DFT results

Calculations on a (100)-oriented surface of ZnAlNO (Pca21) (11.0 Å slab) with DFT-r2SCAN yield an EA of 3.49 eV. Calculations on a (010)-oriented surface of CdZn3S2Se2 (Cm) (9.9 Å slab) with DFT-r2SCAN yield an EA of 3.76 eV. With OFR2, we obtain for a nanosheet of In3SeF7 (P3m1) (thickness of 2 layers) (remark: doubtful) an EA of 4.40 eV. With DFT-r2SCAN, we obtain for a (001)-oriented surface of Sr2Sn (Pnma) (20.0 Å slab) an EA of 2.23 eV. Calculations on a (100)-oriented surface of Pb4SnSe2Te3 (I4mm) (8.9 Å slab) with DFT-r2SCAN yield an EA of 3.78 eV. Calculations on a (110)-oriented surface of Rb2LiAlH6 (Fm-3m) (5.6 Å slab) with r2SCAN+D4+SOC yield an EA of 1.45 eV. Calculations on a (110)-oriented surface of CaSiN2 (I-42d) (5.5 Å slab) with DFT-PBEsol yield an EA of 1.94 eV. With DFT (LDA), we obtain for a sheet of NiS2 (P21/c) (2 layers) an EA of 4.91 eV. Calculations on a nanosheet of HfSn4SSe9 (Cm) (1 ML) with EV93 (remark: doubtful) yield an EA of 4.90 eV. With N12, we obtain for a (010)-oriented surface of YAlO3 (Pmc21) (11.3 Å slab) an EA of 2.08 eV. Calculations on a (100)-oriented surface of Zn4STe3 (I-42m) (14.7 Å slab) with PBEsol+D3 yield an EA of 3.68 eV. Calculations on the (11-20) surface of LuTlPo2 (R-3m) (13.2 Å film) with EV93 yield an EA of 2.77 eV.